First-principles data

- decomposition of chemisorbed or physisorbed CH<sub>3</sub>CH<sub>2</sub>C to surface-bound CH<sub>3</sub>CHC and H on N/Ti-terminated TiN(100): rev-vdW-DF2 (remark: not checked against measurements) surface reaction energy ΔE, each adsorbate in its own cell 0.55 eV
- dissociation of adsorbed NHN into adsorbed NH and N on Ir(111): optB88-vdW//rev-vdW-DF2 (remark: not checked against measurements) surface reaction energy ΔE, each adsorbate in its own cell -1.17 eV
- I atom transfer from adsorbed AlFI<sub>2</sub> to the Al-terminated Al<sub>3</sub>Ta(110) surface, leaving AlFI*: optB88-vdW//rev-vdW-DF2 (remark: this method puts whole depositions too far uphill) surface reaction energy ΔE, each adsorbate in its own cell 0.47 eV
- a-Hf<sub>2</sub>Si<sub>2</sub>O<sub>5</sub>N<sub>2</sub>, reaction Hf-N + HF → Hf-F + H-N of one molecule with one Hf-N bond, at one Hf–N bond taken as typical, 2 Å long and at 100° and 139° to the leaving atom's other bonds, attacked Hf coordinated to 5 O and 1 N, leaving N to 2 Si and 1 Hf: r2SCAN on r2SCAN+rVV10 geometries (remark: the same calculation in r2SCAN+rVV10 missed its lab check on reaction energies; a learned potential made the glass; other bonds change too; the search is unsure in glasses with a metal; the molecule splits at another bond first; the attacked bond doesn't fully break) E(product) − E(empty glass) − E(free molecule) -0.48 eV
- H atom transfer from adsorbed CH<sub>2</sub>CC to the Si-terminated (112) surface of tetragonal MoSi<sub>2</sub>, leaving CHCC*: RPBE//rev-vdW-DF2 (remark: not checked against measurements) surface reaction energy ΔE, each adsorbate in its own cell -0.42 eV
- amorphous SiO<sub>2</sub> with 4.1 OH/nm², reaction Ru(tmm)(CO)3 → Ru(tmm)(CO)2* + CO (Ru(tmm)(CO)3 = tricarbonyl(trimethylenemethane)ruthenium) at a full inhibitor layer of CF3COOH (bound by CF3COOH + OH* → C2O2F3* + H2O; 3.4 per nm²), less one molecule per cell,, slab cell with a surface area of 1.45 nm²: rev-vdW-DF2//r2SCAN+rVV10 (remark: not checked against measurements; one patch of a glass that a learned potential made; the slab has a lower form) energy change of reaction from isolated reactants to adsorbed products 1.19 eV, reaction energy from the separated reactants to the separated products 1.35 eV
- bare β-Si<sub>3</sub>N<sub>4</sub>(0001), reaction HfCl3* → HfCl2* + Cl* (further dissociation; following HfCl4 → HfCl3* + Cl*; the grafted Hf is bonded to three N of the surface), lateral cell area of 1.50 nm²: RPBE//r2SCAN+rVV10 (remark: not checked against measurements) ΔE<sub>rxn</sub> 0.67 eV
- 2×2-reconstructed GaN(0001) surface with N adatoms and H coverage, reaction H* + H* → H2(g) (recombinative desorption) at an adatom and the nearest rest atom (N-H and Ga-H), lateral cell area of 1.05 nm²: ωB97M-V//r2SCAN+rVV10 (remark: not checked against measurements) E<sub>rxn</sub> to fully separated products 3.21 eV, reaction energy with products still adsorbed 3.01 eV, ΔE<sub>des</sub> of the gaseous product 0.20 eV
- elementary step H<sub>2</sub>* + Cl* → HCl* + H* on RuAl(100) with Al termination: rev-vdW-DF2 (remark: not checked against measurements) surface reaction energy ΔE, each adsorbate in its own cell 1.49 eV
- reaction NH<sub>3</sub>* + Cl* → NH<sub>2</sub>* + HCl* on the Mo(110) surface: rev-vdW-DF2 (remark: not checked against measurements) surface reaction energy ΔE, each adsorbate in its own cell 1.66 eV
- reaction Ru(chd)* → Ru(cyclo[CH2CHCHCHCHCH])* + H* on Ru(10-11), chd: 1,3-cyclohexadiene: rev-vdW-DF2 (remark: this method puts whole depositions too far uphill) surface reaction energy ΔE, each adsorbate in its own cell -0.67 eV
- reaction Co(tmeda)Cl2* + Si* → Co(tmeda)Cl* + SiCl* on Si-terminated CoSi2(111), tmeda: tetramethylethylenediamine: r2SCAN+rVV10//rev-vdW-DF2 (remark: this method puts whole depositions too far uphill) surface reaction energy ΔE, each adsorbate in its own cell -0.90 eV